DFT results

- OH-terminated m-HfO₂(1̄11) (terminal OH: 2.3 nm⁻², bridging OH: 2.3 nm⁻²), surface Hf atom (bonded to 6 O, and to I of the adsorbate; 1.8 Å below the adsorbate-free surface's top heavy atom) beside the adsorbed product of the step O-H* + O-HfI3* → (O)2HfI2* + HI (earlier: HfI4 binds at O-H and loses I as HI), adsorbate coverage of 0.76 per nm²: HSE06 ΔSCF on r2SCAN+rVV10 geometries (remark: its lab check passed, but had no case like this; its calibration, in a metal, may not carry over; the product may have lower forms; less sure for a transition metal in a compound) EB(Hf 4f7/2) (adsorbate-free surface E_vac = 0, calibrated to one experimental line) 21.37 eV